| Compound | Case | Method | Remark | Free energy of the product complex with respect to the isolated reactants at 25 °C [kJ/mol] |
|---|---|---|---|---|
| rupture of the Si–Si bond in Si(SiH3)F2-SiH3 (a cluster representing silicon) by hydrolysis in aqueous medium with HF as promoter | 1 M etchant, 3 more waters treated explicitly, associative channel | LC-ωPBE-D3(BJ)/SMD//B3LYP-D4 | this method missed its lab check | -86.1 |
| HF2⁻ attack on a SiH(GeH3)F-GeH3 cluster representing SiGe with Si–Ge bond rupture in aqueous medium | 1 M etchant, 3 more waters treated explicitly, associative channel | ωB97M-V/C-PCM//B3LYP-D4 | this method missed its lab check | -91.9 |
| Si–N bond cleavage by aqueous HF2⁻ in the silicon nitride cluster model Si(NH2)2F-NHSiH3 | no further explicit waters, etchant at 1 mol/L, associative path | r2SCAN-D4/SMD//B3LYP-D4 | this method missed its lab check; with so few waters the separated reactants lie too high, so the etchant seems too reactive | -51.1 |
| breaking of the Ge-H bond by aqueous OH⁻ in germanium modeled as the cluster Ge(GeH3)(OH)2-H | 1 M etchant, 3 more waters treated explicitly, associative channel | r2SCAN-D4/SMD//B3LYP-D4 | this method missed its lab check | -17.7 |
| the aqueous cleavage of the Si-F bond of SiF3-F by H3PO4 | 3 further explicit waters, etchant at 1 mol/L, associative path | r2SCAN-D4/SMD//B3LYP-D4 | this method missed its lab check | 10.9 |
| the aqueous cleavage of the Si-Ge bond of Si(GeH3)(OH)2-GeH3 (a cluster model of SiGe) by F⁻ with NH4⁺ | 3 further explicit waters, etchant at 1 mol/L, its parts already together, associative path | ωB97M-V/SMD//B3LYP-D4 | this method missed its lab check | -77.0 |
| breaking in water of the tantalum–oxygen bond of TaO(OH)2-OTaO(OH)2, a cluster mimicking Ta2O5, by NH2OH binding through its own oxygen | 3 additional explicit waters, etchant concentration 1 mol/L, via initial coordination of the entering group to the metal | PBE0-D3(BJ)/SMD//B3LYP-D4 | this method missed its lab check; includes the metal's uptake of water; the metal may hold too few waters; forms with a further bridge, which can be much lower, were left out | -24.3 |
| the aqueous cleavage of the Si-N bond of Si(OH)3-N(SiH3)2 (a cluster model of silicon nitride) by HF with acetic acid | 3 further explicit waters, etchant at 1 mol/L, its parts already together, associative path | r2SCAN-D4/SMD//B3LYP-D4 | this method missed its lab check | -33.0 |
| Si–N bond cleavage by F⁻ in the silicon nitride cluster model Si(OH)3-NHSi(OH)3 in aqueous solution | 1 M etchant, 3 more waters treated explicitly, associative channel | LC-ωPBE-D3(BJ)/SMD//B3LYP-D4 | this method missed its lab check | -5.2 |
| aqueous cleavage of the Hf-O bond of Hf(OH)3-OTi(OH)3 (a cluster model of doped or mixed HfO2) by H3PO4 | 3 additional explicit waters, etchant concentration 1 mol/L, via initial coordination of the entering group to the metal | PBE0-D3(BJ)/SMD//B3LYP-D4 | this method missed its lab check; includes the metal's uptake of water; the metal may hold too few waters; forms with a further bridge, which can be much lower, were left out | -63.8 |
| breaking of the boron–oxygen bond of B(OH)2–OSi(OH)3, a molecular model of borosilicate glass, by solvent water | model with 3 extra explicit waters, reacting associatively in pure water | PBE0-D3(BJ)/SMD//B3LYP-D4 | this method missed its lab check | 7.4 |
| reaction SiH2(OH)-SiH3 + OH⁻ (Si-Si cleavage, aqueous, Si cluster model) | 1 M etchant, 3 more waters treated explicitly, associative channel | ωB97M-V/C-PCM//B3LYP-D4 | this method missed its lab check | -115.8 |
| reaction Si(SiH3)2(OH)-SiH3 + OH⁻ (Si-Si cleavage, aqueous, Si cluster model) | 1 M etchant, 3 more waters treated explicitly, associative channel | DLPNO-CCSD(T)/CBS//B3LYP-D4 plus ωB97M-V/SMD solvation | this method missed its lab check | -91.4 |
| Si-Si bond cleavage in SiH2(OH)-SiF3 (a cluster model of silicon) by HF in aqueous solution | 1 M etchant, 3 more waters treated explicitly, associative channel | DLPNO-CCSD(T)/CBS//B3LYP-D4 plus ωB97M-V/SMD solvation | this method missed its lab check | -107.8 |
| Si-Si bond cleavage in SiH2(OH)-SiH2SiH3 (a cluster model of silicon) by F⁻ in aqueous solution | 1 M etchant, 3 more waters treated explicitly, associative channel | DLPNO-CCSD(T)/CBS//B3LYP-D4 plus ωB97M-V/SMD solvation | this method missed its lab check | -59.3 |
| cleavage of the Si–O bond in the Ga silicate model cluster Si(OH)3-OGa(OH)2(H2O) by aqueous HF | 1 M etchant, 3 more waters treated explicitly, associative channel | r2SCAN-D4/SMD//B3LYP-D4 | this method missed its lab check; includes the metal's uptake of water; the metal may hold too few waters; forms with a further bridge, which can be much lower, were left out | -21.1 |